DFT results

At the r2SCAN0 level, BiLaNa2TeS3 (Pm) (+0.5% uniaxial strain along [001]) shows a computed energy band gap of 3.25 eV.

At the HSE03 level, Pd2CuIn (P4/mmm) shows a computed energy band gap of 0.00 eV.

According to r2SCAN+SOC, Sn5SSe2Te2 (R3m) (on the lattice of Pb5SSe2Te2) has a computed energy band gap of 0.36 eV.

At the GGA-PBEsol level, TaAsO5 (P4/nmm) shows a computed energy band gap of 3.60 eV.